Simulation summary

Compound, Symmetry, Theory, Remark, "Energy of mixing ΔE_mix (reference states: Cu4Zn3 and Cu4Li3, both in space group Immm) [meV atom⁻¹]"
Cu8Li3Zn3, C2/m, WC, doubtful: it includes the strain energy of another functional's geometry, -37.89
Cu8Li5Zn, C2/m, HSE06, doubtful: it includes the strain energy of another functional's geometry, -18.04